Simulation summary

- rhombohedral Ba₃W₂O₉ (space group R3̄m, #166), negative charge carriers (e⁻): r²SCAN + spin-orbit coupling Seebeck coefficient at 900 K (doping 1e+18 per cm³) -700 μV/K, Seebeck coefficient at 900 K (doping 1e+19 per cm³) -502 μV/K, Seebeck coefficient at 900 K (doping 1e+20 per cm³) -309 μV/K, Seebeck coefficient at 900 K (doping 1e+21 per cm³) -148 μV/K
- 2H-molybdenum disulfide, negative charge carriers (e⁻): HSE06 + spin-orbit coupling Seebeck coefficient at 900 K (doping 1e+18 per cm³) -736 μV/K, Seebeck coefficient at 900 K (doping 1e+19 per cm³) -539 μV/K, Seebeck coefficient at 900 K (doping 1e+20 per cm³) -343 μV/K, Seebeck coefficient at 900 K (doping 1e+21 per cm³) -162 μV/K
- monoclinic Sr₂BiScO₆ (space group P2₁/c, #14), holes: HSE06 + spin-orbit coupling Seebeck coefficient at 900 K (doping 1e+18 per cm³) 891 μV/K, Seebeck coefficient at 900 K (doping 1e+19 per cm³) 693 μV/K, Seebeck coefficient at 900 K (doping 1e+20 per cm³) 494 μV/K, Seebeck coefficient at 900 K (doping 1e+21 per cm³) 297 μV/K
- trigonal SrPdTeO₆ (space group P312, #149), holes: HSE06 + spin-orbit coupling Seebeck coefficient at 900 K (doping 1e+18 per cm³) 809 μV/K, Seebeck coefficient at 900 K (doping 1e+19 per cm³) 611 μV/K, Seebeck coefficient at 900 K (doping 1e+20 per cm³) 413 μV/K, Seebeck coefficient at 900 K (doping 1e+21 per cm³) 222 μV/K
- β-hafnium molybdate, holes: HSE06 + spin-orbit coupling Seebeck coefficient at 900 K (doping 1e+18 per cm³) 845 μV/K, Seebeck coefficient at 900 K (doping 1e+19 per cm³) 647 μV/K, Seebeck coefficient at 900 K (doping 1e+20 per cm³) 448 μV/K, Seebeck coefficient at 900 K (doping 1e+21 per cm³) 251 μV/K
- trigonal ordered ZnSe₀.₈S₀.₂ (space group P3m1, #156), holes: r²SCAN + spin-orbit coupling Seebeck coefficient at 900 K (doping 1e+18 per cm³) 624 μV/K, Seebeck coefficient at 900 K (doping 1e+19 per cm³) 428 μV/K, Seebeck coefficient at 900 K (doping 1e+20 per cm³) 249 μV/K, Seebeck coefficient at 900 K (doping 1e+21 per cm³) 116 μV/K
- trigonal ZrP₂O₆F₂ (space group P3̄m1, #164), negative charge carriers (e⁻): r²SCAN + spin-orbit coupling Seebeck coefficient at 900 K (doping 1e+18 per cm³) -705 μV/K, Seebeck coefficient at 900 K (doping 1e+19 per cm³) -507 μV/K, Seebeck coefficient at 900 K (doping 1e+20 per cm³) -311 μV/K, Seebeck coefficient at 900 K (doping 1e+21 per cm³) -134 μV/K
- monoclinic CuInMo₂O₈ (space group C2/c, #15), negative charge carriers (e⁻): HSE06 + spin-orbit coupling Seebeck coefficient at 900 K (doping 1e+18 per cm³) -601 μV/K, Seebeck coefficient at 900 K (doping 1e+19 per cm³) -543 μV/K, Seebeck coefficient at 900 K (doping 1e+20 per cm³) -347 μV/K, Seebeck coefficient at 900 K (doping 1e+21 per cm³) -154 μV/K
- hexagonal ErAgGe (space group P6̄2m, #189), negative charge carriers (e⁻): r²SCAN + spin-orbit coupling (remark: The undoped crystal's own electrons and holes change the coefficient by 10 μV/K or more up to 10²⁰ per cm³ at 300 K, up to 10²¹ at 600 K and up to 10²¹ at 900 K, and the second set's often at heavier doping and lower temperature too. Those values hang on the overlap, and on giving electrons and holes the same relaxation time. r2SCAN can close a real gap. In the DFT code and without spin-orbit coupling, HSE06 gives these bands no gap) Seebeck coefficient at 900 K (doping 1e+18 per cm³) -8 μV/K, Seebeck coefficient at 900 K (doping 1e+19 per cm³) -8 μV/K, Seebeck coefficient at 900 K (doping 1e+20 per cm³) -14 μV/K, Seebeck coefficient at 900 K (doping 1e+21 per cm³) -37 μV/K
- monoclinic Bi₃SbSe₆ (space group P2₁/m, #11), holes: HSE06 + spin-orbit coupling Seebeck coefficient at 900 K (doping 1e+18 per cm³) -62 μV/K, Seebeck coefficient at 900 K (doping 1e+19 per cm³) 473 μV/K, Seebeck coefficient at 900 K (doping 1e+20 per cm³) 318 μV/K, Seebeck coefficient at 900 K (doping 1e+21 per cm³) 136 μV/K
- RbLi2(NH2)3 (space group Cmcm), electrons: HSE06 + spin-orbit coupling Seebeck coefficient at 900 K (doping 1e+18 per cm³) -546 μV/K, Seebeck coefficient at 900 K (doping 1e+19 per cm³) -349 μV/K, Seebeck coefficient at 900 K (doping 1e+20 per cm³) -166 μV/K
- MgAsS3 (space group C2/m), electrons: HSE06 + spin-orbit coupling Seebeck coefficient at 900 K (doping 1e+18 per cm³) -712 μV/K, Seebeck coefficient at 900 K (doping 1e+19 per cm³) -514 μV/K, Seebeck coefficient at 900 K (doping 1e+20 per cm³) -318 μV/K, Seebeck coefficient at 900 K (doping 1e+21 per cm³) -140 μV/K